With PBEsol on HSE06 geometries, we obtain for the nickel interstitial (Ni_i) in α-Al2O3 (R-3c, no. 167) (charge +2, spin 1, about S6 symmetry, nucleus: Al with 6 O at 1.83 to 2.03 Å, 3.69 Å from the atom with the most spin, mean of 6 alike) (remark: the isotropic part lacks core polarization) an isotropic ²⁷Al hyperfine coupling a of 2.68 MHz and an axial ²⁷Al hyperfine coupling b (A∥ = a + 2b) of 0.61 MHz.
Calculations on the hydrogen–magnesium complex (H_i–Mg_Al) in wurtzite AlN (charge -1, spin 1/2, about Cs symmetry, nucleus: Al with 4 N at 1.84 to 1.91 Å, 3.9 Å from the atom with the most spin, mean of 2 alike) with HSE06 (remark: this charge is never the stable one; the isotropic part lacks core polarization) yield an isotropic ²⁷Al hyperfine coupling a of 41.8 MHz and an axial ²⁷Al hyperfine coupling b (A∥ = a + 2b) of 3.84 MHz.